| Formula | Case | Theory | Remark | Result |
|---|---|---|---|---|
| SH + H on Ge(100)-(2×1), one each per dimer, SH same-side along the row | recoil ejection of H from the surface, kick along the outward normal to the H atom, which has 1 H-Ge bond to the surface and lies 0.89 Å below the highest atom, 1.28 nm² cell at 0 K | r2SCAN molecular dynamics | not checked against measurements | estimated asymptotic outward kinetic energy of H for an initial recoil energy of 3.314 eV 0.08 eV; estimated asymptotic outward kinetic energy of H for an initial recoil energy of 4.72 eV 1.52 eV |
| Si0.5Ge0.5(100)-(2×1), with one H on each dimer atom, then modified (added HF: 2.4 per nm²) | recoil ejection of H from the surface, kick along the outward normal to the H atom, which has 1 H-Ge bond to the surface and lies 1.66 Å below the highest atom, 1.22 nm² cell at 0 K | r2SCAN molecular dynamics | not checked against measurements | estimated asymptotic outward kinetic energy of H for an initial recoil energy of 3.349 eV 0.09 eV; estimated asymptotic outward kinetic energy of H for an initial recoil energy of 4.763 eV 1.53 eV |
| silicon (111) terminated by hydrogen on each top silicon atom, then given 3.5 more hydrogen atoms per nm² | recoil ejection of H from the surface, kick along the outward normal to the H atom, which has 1 H-Si bond to the surface and is outermost, 1.15 nm² cell at 0 K | r2SCAN molecular dynamics | not checked against measurements | estimated asymptotic outward kinetic energy of H for an initial recoil energy of 4.112 eV 0.13 eV; estimated asymptotic outward kinetic energy of H for an initial recoil energy of 5.399 eV 1.54 eV |